Simulation summary

According to RPBE//r2SCAN+rVV10, a neutral In atom on Ga's site in bare GaAs(110) with an in-plane strain of +3.0% (slab model with a 1.44 nm² lateral cell) (remark: r2SCAN+rVV10 missed its lab check) has a segregation energy from the sixth atomic layer to the top atomic layer (negative if favourable) of -0.18 eV, a segregation energy from the sixth atomic layer to the second atomic layer (negative if favourable) of -0.10 eV, a segregation energy from the sixth atomic layer to the third atomic layer (negative if favourable) of -0.02 eV and a segregation energy from the sixth atomic layer to the fourth atomic layer (negative if favourable) of 0.00 eV.
According to HSE06-D3(BJ)//r2SCAN+rVV10, a neutral N atom on P's site in clean InP (110) facet (slab model with a 1.47 nm² lateral cell) (remark: r2SCAN+rVV10 missed its lab check) has a segregation energy from the sixth atomic layer to the top atomic layer (negative if favourable) of -0.07 eV, a segregation energy from the sixth atomic layer to the second atomic layer (negative if favourable) of -0.20 eV, a segregation energy from the sixth atomic layer to the third atomic layer (negative if favourable) of 0.09 eV and a segregation energy from the sixth atomic layer to the fourth atomic layer (negative if favourable) of -0.02 eV.
According to HSE06-D3(BJ)//r2SCAN+rVV10, a neutral As atom on Ge's site in Cl-covered Ge(110) (slab model with a 1.36 nm² lateral cell) (remark: r2SCAN+rVV10 missed its lab check; includes the strain of a crowded layer) has a segregation energy from the sixth atomic layer to the top atomic layer (negative if favourable) of -0.20 eV, a segregation energy from the sixth atomic layer to the fourth atomic layer (negative if favourable) of -0.04 eV and a segregation energy from the sixth atomic layer to the top atomic layer, with that site's Cl gone to the gas as ½ Cl2 (negative if favourable) of -0.31 eV.
According to HSE06-D3(BJ)//r2SCAN+rVV10, a neutral Be atom on Ga's site in clean GaAs(110) (1.35 nm² cell) (remark: r2SCAN+rVV10 missed its lab check; its electronic state is in doubt) has a segregation energy from the sixth atomic layer to the top atomic layer (negative if favourable) of 0.01 eV, a segregation energy from the sixth atomic layer to the second atomic layer (negative if favourable) of 0.10 eV, a segregation energy from the sixth atomic layer to the third atomic layer (negative if favourable) of -0.02 eV and a segregation energy from the sixth atomic layer to the fourth atomic layer (negative if favourable) of -0.02 eV.
According to HSE06-D3(BJ)//r2SCAN+rVV10, a neutral Bi atom on Ge's site in H-covered Ge(110) (slab model with a 1.36 nm² lateral cell) (remark: r2SCAN+rVV10 missed its lab check) has a segregation energy from the sixth atomic layer to the top atomic layer (negative if favourable) of -0.12 eV, a segregation energy from the sixth atomic layer to the second atomic layer (negative if favourable) of -0.10 eV, a segregation energy from the sixth atomic layer to the third atomic layer (negative if favourable) of 0.01 eV, a segregation energy from the sixth atomic layer to the fourth atomic layer (negative if favourable) of -0.02 eV and a segregation energy from the sixth atomic layer to the top atomic layer, with that site's H gone to the gas as ½ H2 (negative if favourable) of -1.67 eV.
At the r2SCAN+rVV10 level, a neutral In atom on Ge's site in Cl-covered Ge(110) (slab model with a 1.36 nm² lateral cell) (remark: this method missed its lab check; includes the strain of a crowded layer) shows a segregation energy from the sixth atomic layer to the top atomic layer (negative if favourable) of -0.38 eV, a segregation energy from the sixth atomic layer to the second atomic layer (negative if favourable) of -0.07 eV, a segregation energy from the sixth atomic layer to the third atomic layer (negative if favourable) of -0.07 eV, a segregation energy from the sixth atomic layer to the fourth atomic layer (negative if favourable) of -0.06 eV and a segregation energy from the sixth atomic layer to the top atomic layer, with that site's Cl gone to the gas as ½ Cl2 (negative if favourable) of 0.93 eV.
At the RPBE//r2SCAN+rVV10 level, a neutral Si atom on In's site in clean InP (110) facet (slab model with a 1.47 nm² lateral cell) (remark: r2SCAN+rVV10 missed its lab check; may include the trapping of the dopant's carrier) shows a segregation energy from the sixth atomic layer to the top atomic layer (negative if favourable) of -0.58 eV, a segregation energy from the sixth atomic layer to the second atomic layer (negative if favourable) of -0.55 eV, a segregation energy from the sixth atomic layer to the third atomic layer (negative if favourable) of -0.40 eV and a segregation energy from the sixth atomic layer to the fourth atomic layer (negative if favourable) of -0.03 eV.
At the r2SCAN+rVV10 level, a neutral C atom on As's site in clean InAs (110) facet (slab model with a 1.57 nm² lateral cell) (remark: this method missed its lab check) shows a segregation energy from the sixth atomic layer to the top atomic layer (negative if favourable) of 0.13 eV, a segregation energy from the sixth atomic layer to the second atomic layer (negative if favourable) of -0.05 eV, a segregation energy from the sixth atomic layer to the third atomic layer (negative if favourable) of 0.12 eV and a segregation energy from the sixth atomic layer to the fourth atomic layer (negative if favourable) of -0.02 eV.
According to RPBE//r2SCAN+rVV10, a neutral Sn atom on In's site in clean InN(10-10) (1.61 nm² cell) (remark: r2SCAN+rVV10 missed its lab check) has a segregation energy from the sixth atomic layer to the top atomic layer (negative if favourable) of 0.09 eV, a segregation energy from the sixth atomic layer to the second atomic layer (negative if favourable) of -0.40 eV, a segregation energy from the sixth atomic layer to the third atomic layer (negative if favourable) of 0.07 eV and a segregation energy from the sixth atomic layer to the fourth atomic layer (negative if favourable) of -0.10 eV.
According to HSE06-D3(BJ)//r2SCAN+rVV10, a neutral Te atom on As's site in clean GaAs (110) facet (slab model with a 1.35 nm² lateral cell) (remark: r2SCAN+rVV10 missed its lab check; its electronic state is in doubt; may include the trapping of the dopant's carrier) has a segregation energy from the sixth atomic layer to the top atomic layer (negative if favourable) of -1.07 eV, a segregation energy from the sixth atomic layer to the second atomic layer (negative if favourable) of -0.39 eV, a segregation energy from the sixth atomic layer to the third atomic layer (negative if favourable) of -0.37 eV and a segregation energy from the sixth atomic layer to the fourth atomic layer (negative if favourable) of -0.22 eV.
At the RPBE//r2SCAN+rVV10 level, a neutral N atom on Ge's site in Cl-covered Ge(110) (slab model with a 1.36 nm² lateral cell) (remark: r2SCAN+rVV10 missed its lab check; includes a rearrangement of the surface; includes the strain of a crowded layer; other bonds change too; the dopant has lost some of that site's bonds) shows a segregation energy from the sixth atomic layer to the top atomic layer (negative if favourable) of -0.71 eV.
According to r2SCAN+rVV10, a neutral Si atom on Al's site in clean AlSb (110) facet (slab model with a 1.61 nm² lateral cell) (remark: this method missed its lab check) has a segregation energy from the sixth atomic layer to the top atomic layer (negative if favourable) of -0.75 eV, a segregation energy from the sixth atomic layer to the second atomic layer (negative if favourable) of -0.36 eV, a segregation energy from the sixth atomic layer to the third atomic layer (negative if favourable) of -0.34 eV and a segregation energy from the sixth atomic layer to the fourth atomic layer (negative if favourable) of -0.18 eV.
At the r2SCAN+rVV10 level, a neutral Mg atom on Al's site in clean AlSb(110) (1.61 nm² cell) (remark: this method missed its lab check) shows a segregation energy from the sixth atomic layer to the top atomic layer (negative if favourable) of -0.46 eV, a segregation energy from the sixth atomic layer to the second atomic layer (negative if favourable) of -0.14 eV, a segregation energy from the sixth atomic layer to the third atomic layer (negative if favourable) of -0.03 eV and a segregation energy from the sixth atomic layer to the fourth atomic layer (negative if favourable) of -0.01 eV.